the gold indium tin selenide AuInSnSe3 (Cmcm) was studied in r2SCAN+rVV10, where its ⟨q_Bader⟩(Au) equals -0.13 e, its ⟨q_Bader⟩(In) equals 1.24 e, its ⟨q_Bader⟩(Sn) equals 1.01 e and its ⟨q_Bader⟩(Se) equals -0.71 e. Pb2Cu3O2(NO3)2(SeO3)2 (Cmc21) was studied in r2SCAN+U+rVV10, where its magnetisation μ_0M equals 0.10 T. La5SbSe4 (Immm) was studied in r2SCAN+rVV10, where its DOS at E_F with SOC equals 0.56 per eV per atom. Hg2Cd2ZnSe5 (I-4m2) was studied in r²SCAN, where its electronic band gap at the r2SCAN level without SOC equals 0.32 eV.